crystal  symmetry  system  theory  N(E) within ~0.4 eV of E_F [states/eV per atom]  spin polarization P close to the Fermi level [%]  total spin magnetic moment of the cell [μ_B]  largest local spin magnetic moment μ_spin [μ_B]
Fe₆CoPtNi₄  Cm  neutral Pt-on-Ni antisite (site 1 of 4), simulation box of 36 atoms  r2SCAN+rVV10  0.717  -62.91  65.89  3.060